Calculations on the Ag-Cu-Al compound AgCu₄Al₂ [I4/mmm] with HISS yield an electronic DOS in a window of about ±0.2 eV centered on the Fermi energy of 0.190 states/eV per atom.
With PBEsol, we obtain for the Mg-Ir-In compound MgIr₂In [Fm-3m] an E_form of -0.21 eV atom⁻¹.
With GLLB-SC, we obtain for a 2D sheet of LiH₂N [C2/c] (1 layer) a computed Eg^dir of 6.871 eV.
With PBEsol, we obtain for the V-Mo compound V₅Mo₄ [I4/mmm] an E_form of -0.11 eV atom⁻¹.